DFT results

At the LAK on r2SCAN geometries level, a Zn atom (bonded to 5 O; 2.62 Å from the defect) at interstitial H (charge -1; as a hydroxyl; nearest metals Zn at 2.6 Å, Zn at 2.7 Å, In at 2.7 Å, Ga at 3.1 Å and Ga at 3.3 Å) in amorphous-phase InGaZnO4 (remark: such values missed their lab check; a learned potential made the glass; metals trap two of the electrons, and in HSE06 such forms are almost never as stable as charge +1; includes a lasting rearrangement of the glass) shows a quadrupole coupling C_Q of ⁶⁷Zn of 19.8 MHz.